Computed values

formula & case & functional & remark & transition level above valence band of 4H-SiC (0/-1) [eV] & transition level above valence band of 4H-SiC (-1/-2) [eV] \\
\hline
Si on C's site near the interface of SiO2 on 4H-SiC(11-20) & 2.0 Å into the 4H-SiC from interface 1, at a site bonded to 4 Si & TASK & one site in one model; one charge is only metastable; includes a wider rearrangement of the stack; the same calculation in HSE06 missed its lab check & 3.02 & 3.18 \\